Simulation summary

## cubic gold (Au) in Fm-3m, #225, shear plane (111), shear direction [-1-12], remaining stresses zero
r2SCAN meta-GGA results
volume strain εV under 1.4% applied shear strain: 0.0 %
volume strain εV under 3.5% applied shear strain: 0.0 %
volume strain εV under 7% applied shear strain: 0.2 %

## tetragonal barium titanate (BaTiO₃) in P4mm, #99, tetragonal perovskite structure, in shear on (010) along [001], other stresses relaxed
r2SCAN meta-GGA results
remark: in r2SCAN the structure is unstable, or nearly so, even before it's strained
volume strain εV under 1.4% applied shear strain: 0.4 %
volume strain εV under 1.92% applied shear strain: 0.5 %
volume strain εV under 2.4% applied shear strain: 0.5 %
volume strain εV under 3.5% applied shear strain: 0.7 %
volume strain εV under 7% applied shear strain: 1.5 %
volume strain εV under 10.5% applied shear strain: 2.9 %

## aluminum nitride (AlN) in P6₃mc, #186, periodically ordered alloy containing 1 As_N per 8 N lattice sites, hexagonal wurtzite, P3m1-symmetric Al₈N₇As cell with no net charge, shear deformation in the (10-10)[-12-10] system, otherwise stress-free
r2SCAN meta-GGA results
volume strain εV under 1.4% applied shear strain: 0.0 %
volume strain εV under 3.5% applied shear strain: 0.0 %
volume strain εV under 7% applied shear strain: -0.1 %
volume strain εV under 10.5% applied shear strain: -0.3 %
volume strain εV under 14% applied shear strain: -0.7 %
volume strain εV under 15.8% applied shear strain: -1.0 %

## indium phosphide (InP) in F-43m, #216, periodically ordered alloy containing 1 S_P per 8 P lattice sites, In₈P₇S (F-43m), uncharged cell, pure shear stress on (111) along [11-2], other stresses zero
r2SCAN meta-GGA results
volume strain εV under 1.4% applied shear strain: 0.0 %
volume strain εV under 3.5% applied shear strain: 0.0 %
volume strain εV under 7% applied shear strain: -0.3 %
volume strain εV under 10.5% applied shear strain: -0.7 %
volume strain εV under 14% applied shear strain: -1.2 %
volume strain εV under 17.5% applied shear strain: -1.9 %

## cubic gallium arsenide (GaAs) in F-43m, #216, uniaxial tension along [100] superimposed on a constant hydrostatic tensile stress of 2 GPa, other stress components relaxed, stress and strain relative to the hydrostatic state
r2SCAN meta-GGA results
ΔV/V0 at 30% tensile strain: 19.9 %
ΔV/V0 at 32.5% tensile strain: 21.6 %
ΔV/V0 at 35% tensile strain: 22.8 %
ΔV/V0 at 37.5% tensile strain: 22.8 %

## tetragonal tungsten disilicide (WSi₂) in I4/mmm, #139, C11b phase, hydrostatic tensile loading
r2SCAN meta-GGA results
remark: past the first instability in r2SCAN
ΔV/V0 at an average linear strain of 10%: 33.1 %
ΔV/V0 at an average linear strain of 12%: 40.5 %
ΔV/V0 at an average linear strain of 14%: 48.1 %

## gallium nitride (GaN) in P6₃mc, #186, periodically ordered alloy containing 1 Al_Ga per 6 Ga lattice sites, hexagonal wurtzite, P31m-symmetric Ga₅AlN₆ cell with no net charge, shear deformation in the (10-10)[-12-10] system, otherwise stress-free
r2SCAN meta-GGA results
volume strain εV under 1.4% applied shear strain: 0.0 %
volume strain εV under 3.5% applied shear strain: 0.0 %
volume strain εV under 7% applied shear strain: -0.1 %
volume strain εV under 10.5% applied shear strain: -0.3 %
volume strain εV under 14% applied shear strain: -0.5 %
volume strain εV under 17.5% applied shear strain: -0.9 %

## Ta in Im-3m, in compression along [100], other stresses relaxed
r2SCAN meta-GGA results
volumetric strain (expansion positive) under 6.2% compressive strain: -0.8 %
volumetric strain (expansion positive) under 6.5% compressive strain: -0.7 %
volumetric strain (expansion positive) under 7% compressive strain: -0.6 %
volumetric strain (expansion positive) under 8% compressive strain: -0.6 %
volumetric strain (expansion positive) under 10% compressive strain: -0.6 %

## orthorhombic nickel monosilicide (NiSi) in Pnma, #62, MnP-type, b < a < c, uniaxial strain perpendicular to (100), transverse lattice vectors fixed
r2SCAN meta-GGA results
ΔV/V0 at 18% tensile strain: 18.0 %
ΔV/V0 at 21% tensile strain: 21.0 %
ΔV/V0 at 24% tensile strain: 24.0 %
ΔV/V0 at 27% tensile strain: 27.0 %

## TaN in P-6m2, WC-type structure, under a constant hydrostatic pressure of 4 GPa, in tension along [0001], other stresses relaxed, stress and strain counted from the hydrostatic state
r2SCAN meta-GGA results
ΔV/V0 at 15% tensile strain: 11.1 %

## cubic germanium (Ge) in Fd-3m, #227, [11-2] shear on (111) at fixed hydrostatic p = 8 GPa, other σij relaxed, σ and ε taken with respect to the unsheared state at p
r2SCAN meta-GGA results
volume strain εV under 1.4% applied shear strain: 0.0 %
volume strain εV under 3.5% applied shear strain: 0.0 %
volume strain εV under 7% applied shear strain: -0.1 %
volume strain εV under 10.5% applied shear strain: -0.2 %
volume strain εV under 14% applied shear strain: -0.4 %
volume strain εV under 17.5% applied shear strain: -0.7 %

## ZnO in P63mc, wurtzite structure, in shear on (10-10) along [0001], other stresses relaxed
r2SCAN meta-GGA results
remark: past the first instability in r2SCAN
volume strain εV under 31.5% applied shear strain: -4.5 %
volume strain εV under 32.6% applied shear strain: -4.9 %
volume strain εV under 35% applied shear strain: -5.7 %

## cubic cobalt disilicide (CoSi₂) in Fm-3m, #225, fluorite-type structure, in uniaxial strain normal to (110), lateral lattice held
r2SCAN meta-GGA results
remark: past the first instability in r2SCAN
ΔV/V0 at 15% tensile strain: 15.0 %
ΔV/V0 at 18% tensile strain: 18.0 %
ΔV/V0 at 21% tensile strain: 21.0 %
ΔV/V0 at 24% tensile strain: 24.0 %
ΔV/V0 at 27% tensile strain: 27.0 %
ΔV/V0 at 30% tensile strain: 30.0 %

## Si3N4 in P63/m, β-Si3N4-type structure, in compression along [2-1-10], other stresses relaxed
r2SCAN meta-GGA results
remark: the structure may change to another form before the highest stress
volumetric strain (expansion positive) under 25.5% compressive strain: -14.4 %

## NiAl in Pm-3m, in tension along [111], other stresses relaxed
r2SCAN meta-GGA results
ΔV/V0 at 1% tensile strain: 0.6 %
ΔV/V0 at 2.5% tensile strain: 1.5 %
ΔV/V0 at 5% tensile strain: 2.9 %
ΔV/V0 at 7.5% tensile strain: 4.5 %
ΔV/V0 at 10% tensile strain: 5.8 %
ΔV/V0 at 12.5% tensile strain: 7.2 %

## Ru in Fm-3m, in tension along [100], other stresses relaxed
r2SCAN meta-GGA results
ΔV/V0 at 1% tensile strain: 0.3 %
ΔV/V0 at 2.5% tensile strain: 0.9 %
ΔV/V0 at 5% tensile strain: 1.9 %

## cubic iridium (Ir) in Fm-3m, #225, under uniaxial strain perpendicular to (111), in-plane lattice parameters fixed
r2SCAN meta-GGA results
ΔV/V0 at 1.2% tensile strain: 1.2 %
ΔV/V0 at 3% tensile strain: 3.0 %
ΔV/V0 at 6% tensile strain: 6.0 %

## LiTaO3 in R3c, LiNbO3-type structure, in uniaxial strain normal to (10-10), lateral lattice held
r2SCAN meta-GGA results
ΔV/V0 at 9% tensile strain: 9.0 %
ΔV/V0 at 9.4% tensile strain: 9.4 %
ΔV/V0 at 9.8% tensile strain: 9.8 %
ΔV/V0 at 10.5% tensile strain: 10.5 %
ΔV/V0 at 12% tensile strain: 12.0 %

## monoclinic hafnium oxide (HfO₂) in P2₁/c, #14, baddeleyite, a < b < c, β = 100°, uniaxial strain perpendicular to (100), transverse lattice vectors fixed
r2SCAN meta-GGA results
remark: past the peak, where the crystal may have given way; past the first instability in r2SCAN
ΔV/V0 at 12.8% tensile strain: 12.8 %

## silicon (Si) in Fd-3m, #227, periodically ordered alloy containing 1 Pb_Si per 16 Si lattice sites, charge-neutral Si₁₅Pb cell with F-43m symmetry, under [111] uniaxial tensile stress, remaining stresses zero
r2SCAN meta-GGA results
ΔV/V0 at 1% tensile strain: 0.7 %
ΔV/V0 at 2.5% tensile strain: 1.7 %
ΔV/V0 at 5% tensile strain: 3.4 %
ΔV/V0 at 7.5% tensile strain: 5.2 %
ΔV/V0 at 10% tensile strain: 7.1 %
ΔV/V0 at 12.5% tensile strain: 9.1 %

## trigonal silica (SiO₂) in P3₁21, #152, α-quartz, uniaxial compression along [0001], all other stress components relaxed
r2SCAN meta-GGA results
volumetric strain (expansion positive) under 0.8% compressive strain: -0.6 %
volumetric strain (expansion positive) under 2% compressive strain: -1.4 %
volumetric strain (expansion positive) under 4% compressive strain: -2.6 %
volumetric strain (expansion positive) under 6% compressive strain: -3.4 %
volumetric strain (expansion positive) under 8% compressive strain: -4.2 %
volumetric strain (expansion positive) under 10% compressive strain: -4.6 %

## LiNbO3 in R3c, LiNbO3-type structure, in compression along [10-10], other stresses relaxed
r2SCAN meta-GGA results
volumetric strain (expansion positive) under 0.8% compressive strain: -0.4 %
volumetric strain (expansion positive) under 2% compressive strain: -1.1 %
volumetric strain (expansion positive) under 4% compressive strain: -2.1 %
volumetric strain (expansion positive) under 6% compressive strain: -3.2 %
volumetric strain (expansion positive) under 8% compressive strain: -4.3 %
volumetric strain (expansion positive) under 10% compressive strain: -5.4 %

## cubic strontium titanate (SrTiO₃) in Pm-3m, #221, cubic perovskite structure, in tension along [110], other stresses relaxed
r2SCAN meta-GGA results
remark: in r2SCAN the structure is unstable, or nearly so, even before it's strained; run without spin, though a magnetic state lies lower at the highest stress
ΔV/V0 at 30% tensile strain: 22.4 %
ΔV/V0 at 32.5% tensile strain: 25.0 %
ΔV/V0 at 35% tensile strain: 27.3 %
ΔV/V0 at 37.5% tensile strain: 29.9 %
ΔV/V0 at 40% tensile strain: 32.2 %
ΔV/V0 at 42.5% tensile strain: 34.6 %

## hexagonal silicon carbide (SiC) in P6₃mc, #186, 4H, (0001)[2-1-10] shear, all other stress components relaxed
r2SCAN meta-GGA results
volume strain εV under 21% applied shear strain: -0.5 %
volume strain εV under 24.5% applied shear strain: -0.7 %
volume strain εV under 28% applied shear strain: -1.1 %
volume strain εV under 31.5% applied shear strain: -1.6 %
volume strain εV under 33.2% applied shear strain: -1.9 %
volume strain εV under 34.1% applied shear strain: -2.1 %

## cubic titanium nitride (TiN) in Fm-3m, #225, under uniaxial strain perpendicular to (111), in-plane lattice parameters fixed
r2SCAN meta-GGA results
remark: past the first instability in r2SCAN
ΔV/V0 at 33% tensile strain: 33.0 %
ΔV/V0 at 36% tensile strain: 36.0 %
ΔV/V0 at 39% tensile strain: 39.0 %
ΔV/V0 at 42% tensile strain: 42.0 %
ΔV/V0 at 45% tensile strain: 45.0 %
ΔV/V0 at 48% tensile strain: 48.0 %

## Co in P63/mmc, under a constant hydrostatic pressure of 8 GPa, in tension along [2-1-10], other stresses relaxed, stress and strain counted from the hydrostatic state
DFT (PBEsol) results
ΔV/V0 at 10% tensile strain: 2.7 %

## cubic aluminum (Al) in Fm-3m, #225, shear plane (111), shear direction [11-2], remaining stresses zero
r2SCAN meta-GGA results
volume strain εV under 1.4% applied shear strain: 0.0 %
volume strain εV under 3.5% applied shear strain: 0.1 %
volume strain εV under 7% applied shear strain: 0.4 %
volume strain εV under 10.5% applied shear strain: 0.7 %
volume strain εV under 14% applied shear strain: 1.1 %

## cubic molybdenum (Mo) in Im-3m, #229, uniaxial tension along [100] superimposed on a constant hydrostatic tensile stress of 2 GPa, other stress components relaxed, stress and strain relative to the hydrostatic state
r2SCAN meta-GGA results
ΔV/V0 at 15% tensile strain: 5.7 %

## cubic iron (Fe) in Im-3m, #229, under uniaxial tension along [100], all other stress components relaxed
DFT (PBEsol) results
ΔV/V0 at 15% tensile strain: 4.0 %
ΔV/V0 at 16.2% tensile strain: 4.3 %
ΔV/V0 at 17.5% tensile strain: 4.5 %
ΔV/V0 at 18.6% tensile strain: 4.7 %
ΔV/V0 at 20% tensile strain: 4.9 %
ΔV/V0 at 22.5% tensile strain: 5.3 %

## cubic niobium nitride (NbN) in Fm-3m, #225, under uniaxial tension along [100], all other stress components relaxed
r2SCAN meta-GGA results
remark: in r2SCAN the structure is unstable, or nearly so, even before it's strained
ΔV/V0 at 1% tensile strain: 0.7 %
ΔV/V0 at 2.5% tensile strain: 1.6 %
ΔV/V0 at 5% tensile strain: 3.2 %
ΔV/V0 at 7.5% tensile strain: 4.7 %
ΔV/V0 at 10% tensile strain: 6.3 %
ΔV/V0 at 12.5% tensile strain: 7.9 %

## cubic palladium (Pd) in Fm-3m, #225, shear plane (111), shear direction [1-10], remaining stresses zero
r2SCAN meta-GGA results
remark: a lower, probably false magnetic state was set aside
volume strain εV under 14% applied shear strain: 0.4 %
volume strain εV under 15.8% applied shear strain: 0.5 %
volume strain εV under 16.6% applied shear strain: 0.5 %
volume strain εV under 17.5% applied shear strain: 0.5 %
volume strain εV under 19.2% applied shear strain: 0.6 %
volume strain εV under 21% applied shear strain: 0.7 %

## cubic carbon (C) in Fd-3m, #227, biaxial tension, εxx = εyy, σzz = 0, z ⊥ (100)
r2SCAN meta-GGA results
volume strain εV at 0.8% in-plane biaxial strain: 1.4 %
volume strain εV at 2% in-plane biaxial strain: 3.6 %
volume strain εV at 4% in-plane biaxial strain: 7.3 %
volume strain εV at 6% in-plane biaxial strain: 11.0 %
volume strain εV at 8% in-plane biaxial strain: 14.8 %
volume strain εV at 10% in-plane biaxial strain: 18.6 %